First-principles data

crystal; symmetry; system; theory; remark; result; lab value
BaH4Mg; No. 63; -; rev-vdW-DF2; -; formation enthalpy -0.47 eV/atom; -
INi2Pr2; No. 194; -; r2SCAN; "4f moments left out; the magnetic order is undecided"; "max. atomic moment 0.07 μB; volume magnetization μ0M 0.01 T; magnitude of the spin polarization at the Fermi level 14 %; magnetic energy difference ΔE = E_other − EFM (lowest-energy other order) 0.0 meV per magnetic atom"; -
InTcO4(TeO3); P-3; -; HSE06+D3; -; formation enthalpy -1.25 eV/atom; -
LuPtY2; No. 62; species: H2 O2; r2SCAN; -; "energy release (−ΔE) on reactive uptake of H2 2.40 eV per molecule; first-step H2 uptake by mass 0.37 %; energy release (−ΔE) on reactive uptake of O2 12.90 eV per molecule; first-step O2 uptake by mass 4.4 %"; -
Pa2As3Se; P4/nmm; -; r2SCAN; -; "ρ 9.49 g/cm³; energy above the convex hull of competing phases 19 meV atom⁻¹; cohesive energy Ec 5.17 eV/atom; density of states at the Fermi level 0.48 per eV per atom"; -
KGaI2; Cmcm; (010) surface; r²SCAN+rVV10; -; ionization energy 5.38 eV; -
Th2VN3; Immm; -; r2SCAN; -; formation enthalpy -1.69 eV/atom; -
BaMg2O12S3(11-20) surface; No. 167; -; r2SCAN; -; surface energy per unit area 0.57 J m⁻²; -
Cu2F6Sn; No. 12; -; r2SCAN; -; formation enthalpy -1.99 eV/atom; -
Ni4Sb2Zn; No. 160; -; r2SCAN; -; net spin moment 0.00 μB per atom; -
Ge2PbRh3; No. 14; -; r2SCAN; -; "ρ 10.93 g/cm³; energy above the convex hull of competing phases 10 meV atom⁻¹; cohesive energy Ec 4.93 eV/atom; density of states at the Fermi level 0.34 per eV per atom"; -
La4N2S3; Pnnm; -; r2SCAN; -; formation enthalpy -2.21 eV/atom; -
ScPd2Ga; Fm-3m; -; PBE; -; net spin moment 0.00 μB per atom; -
rock-salt CsH; Fm-3m; -; r²SCAN+rVV10; -; theoretical VBM–CBM gap 2.55 eV; band gap 4.4 eV (at zero pressure)
CrB-type GaLa; -; -; PBE; -; "ρ 6.18 g/cm³; cohesive energy Ec 4.02 eV/atom; density of states at the Fermi level 0.91 per eV per atom"; -
CdGeI; No. 164; -; r²SCAN+D4; -; V/N 31.7 A^3/atom; -